Within LAK on r2SCAN geometries, a Zn atom (bonded to 4 O; 3.93 Å from the defect) at an O vacancy (charge 0; the missing O was bonded to 1 Ga and 3 Zn; nearest metals Zn at 1.7 Å, Zn at 1.8 Å, Ga at 1.8 Å, Zn at 2.6 Å and In at 3.4 Å) in amorphous InGaZnO4 (remark: such values missed their lab check; a learned potential made the glass) is found to have a C_Q(⁶⁷Zn) of 15.7 MHz.